Pd13B2 (space group P-1), interstitial O; r2SCAN; binding energy of one added O atom -0.42 eV; volume that one added O atom takes up 12.5 Å³; change of the cell's net moment with one O atom added 0.00 μB
CdHg$_{2}$Te$_{2}$S (space group Cmc2$_{1}$, orthorhombic), point defect $\mathrm{O_{i}}$; r2SCAN+rVV10; binding energy of one added O atom 0.52 eV; volume that one added O atom takes up 5.5 Å³; change of the cell's net moment with one O atom added 0.00 μB
Ni$_{8}$LaSrB$_{2}$ (space group P6/mmm, hexagonal), point defect $\mathrm{O_{i}}$; r2SCAN; binding energy of one added O atom 1.87 eV; volume that one added O atom takes up 8.4 Å³; change of the cell's net moment with one O atom added 0.00 μB
Ni5Si3 (space group P63/mcm), interstitial O; r2SCAN; binding energy of one added O atom 0.53 eV; volume that one added O atom takes up 10.7 Å³; change of the cell's net moment with one O atom added 0.00 μB
ordered FeGe$_{0.5}$Si$_{0.5}$ (space group P4/mmm, tetragonal), point defect $\mathrm{O_{i}}$; r2SCAN; binding energy of one added O atom -0.33 eV; volume that one added O atom takes up 16.5 Å³; change of the cell's net moment with one O atom added 4.79 μB
Pd9Si2 (space group Pnma), interstitial O; PBEsol; binding energy of one added O atom -0.22 eV; volume that one added O atom takes up 10.2 Å³; change of the cell's net moment with one O atom added 0.00 μB
ordered Hf$_{0.5}$Zr$_{0.5}$O$_{2}$ (space group P2$_{1}$/c, monoclinic), point defect $\mathrm{O_{i}}$; r2SCAN; binding energy of one added O atom -1.33 eV; volume that one added O atom takes up 2.4 Å³; change of the cell's net moment with one O atom added 0.00 μB
V$_{4}$C (space group I4$_{1}$/amd, tetragonal), point defect $\mathrm{O_{i}}$; r2SCAN; binding energy of one added O atom 3.61 eV; volume that one added O atom takes up 5.7 Å³; change of the cell's net moment with one O atom added 0.00 μB
zinc-blende indium(III) phosphide (space group F$\bar{4}$3m, cubic), point defect $\mathrm{O_{i}}$; r2SCAN+rVV10; binding energy of one added O atom 1.34 eV; volume that one added O atom takes up 12.6 Å³; change of the cell's net moment with one O atom added 0.00 μB
Pt$_{7}$Ni$_{5}$ (space group C2/m, monoclinic), point defect $\mathrm{O_{i}}$; r2SCAN; binding energy of one added O atom 0.33 eV; volume that one added O atom takes up 11.4 Å³; change of the cell's net moment with one O atom added 0.75 μB
Nb$_{2}$HfC$_{2}$ (space group Immm, orthorhombic), point defect $\mathrm{O_{i}}$; r2SCAN; binding energy of one added O atom 4.44 eV; volume that one added O atom takes up -0.6 Å³; change of the cell's net moment with one O atom added 0.00 μB
ordered Hg$_{0.25}$Cd$_{0.75}$Te (space group I$\bar{4}$2m, tetragonal), point defect $\mathrm{O_{i}}$; r2SCAN+rVV10; binding energy of one added O atom 0.18 eV; volume that one added O atom takes up 10.2 Å³; change of the cell's net moment with one O atom added 0.00 μB